When tetragonal ErZr2Ga4 in I4/mmm, tetragonal is calculated with GGA-PBEsol, the atomic volume is 19.4 Å^3/atom.